Simulation summary

## Ba2LaSbO6 (C2/m), Bi substituting for Sb, 1 in 4
DFT-PBEsol results
theoretical largest spacing between adjacent energy levels near the Fermi level: 2.516 eV
theoretical occupied-unoccupied gap: 2.516 eV